formula, symmetry, functional, mean atomic volume [Å³ per atom]
Cd-Zr-Ni-In compound CdZrNi2In, "Cmmm, no. 65", DFT (PBEsol), 17